Task: estimate the DFT-HSE06 result for a lanthanum substitutional on hafnium in HfO2 in #29 (minimum-energy configuration at every charge state) (remark: not checked against measurements).
Answer: trace of the relaxation volume tensor for q = -1, EF at the VBM 14.3 Å³, relaxation volume at charge -1, Fermi level at the bottom of the conduction band 12.9 Å³, rate of change of the formation energy with equibiaxial tensile strain in (001), charge -1, Fermi level at the top of the valence band -272 meV/% and rate of change of formation energy with axial tensile strain, stress applied along [100] only, charge -1, electron chemical potential at the valence band maximum -58 meV/%

Q: What does HSE06 on r2SCAN geometries give for a Ga atom (bonded to 4 O; 2.66 Å from the defect) at interstitial H (charge -1; as a hydroxyl; nearest metals Ga at 2.2 Å, In at 2.5 Å, Zn at 2.6 Å, Ga at 2.7 Å and Ga at 2.8 Å) in a-InGaZnO4 cooled at a rate of 3 × 10¹² K/s (remark: such values missed their lab check; a learned potential made the glass; it may ionize in a larger cell; metals trap two of the electrons, and in HSE06 such forms are almost never as stable as charge +1; includes a lasting rearrangement of the glass)?
A: The ⁷¹Ga quadrupole coupling constant (C_Q) is 13.2 MHz.

Q: What does HSE06-D3(BJ)//r2SCAN+rVV10 give for Mo(CO)6 adsorbed on a full inhibitor layer of butyltrihydroxysilane (bound by Si(nBu)(OH)3 + H* → SiC4H11O2* + H2O; 2.8 per nm²) on amorphous SiO2 surface bearing 4.1 OH groups per nm² (supercell area of 1.45 nm²) (remark: not checked against measurements; one patch of a glass that a learned potential made; the slab has a lower form)?
A: The energy change on adsorption of the intact molecule (negative if bound) is -0.71 eV.

Task: estimate the rev-vdW-DF2 result for an ordered monolayer of the alkyne C14H26 (R-C≡CH → RCC* + ½ H2, R = dodecyl) on clean Mo(110) (grafting density 4.09 molecules/nm², 2 per simulation cell) (remark: not checked against measurements).
Answer: grafting energy per molecule from the vapour onto the ungrafted surface (favourable when negative) -4.31 eV, monolayer formation energy per unit area from the uncoated surface and the gas (negative if favourable) -17.6 eV/nm² and φ (uncoated substrate) 4.84 eV

Q: What does DFT-r2SCAN give for an arsenic substitutional neighboring an interstitial carbon atom in diamond cubic Si (M_tot = 1 μ_B at q = 0, M_tot = 0 μ_B at q = -1) (remark: it has rearranged away from the named sites; such values missed their lab check)?
A: The PL band width W(0 K) for hole capture by the -1 state is 0.12 eV.

Task: estimate the transition-state theory on optB88-vdW//r2SCAN+rVV10 result for the reaction HfCp(NMe2)3 → C11H22HfN3* + H* (by C-H scission; HfCp(NMe2)3 = (cyclopentadienyl)tris(dimethylamido)hafnium) at a full inhibitor layer of CF3COOH (bound by CF3COOH → C2O2F3* + ½ H2; 6.3 per nm²), less one molecule per cell, on clean Ru(0001) (A = 1.57 nm², P = 10 Pa) (remark: not checked against measurements; a product has no bond to the surface, and might desorb; the adsorbed precursor is ionized, so this holds only at about one per cell; with estimated vibrations).
Answer: log10 of the net turnover frequency in s⁻¹ at 150 °C, neglecting competing reactions -12.6, log10 of the net turnover frequency in s⁻¹ at 250 °C, neglecting competing reactions -11.6 and log10 of the net turnover frequency in s⁻¹ at 350 °C, neglecting competing reactions -10.8

Task: estimate the spin-polarized r2SCAN+rVV10 on geometries relaxed without spin result for a short-circuited metal-ferroelectric-metal capacitor of P4mm PbTiO3(001) with IrO2-terminated SrIrO3(001) as the metal (17 cation layers, PbO-terminated, cubic perovskite SrIrO3 strained to match the film, abrupt interfaces, single domain) (remark: the same calculation in HSE06 missed its lab check; a band edge is near the Fermi level in r2SCAN+rVV10, so carriers may spill into the film).
Answer: electron Schottky barrier height with polarization pointing away from the interface 1.32 eV, electron barrier height for polarization directed toward the interface 0.14 eV, φBp at the interface where P points from the electrode into the film 0.68 eV and hole barrier height for polarization directed toward the interface 1.85 eV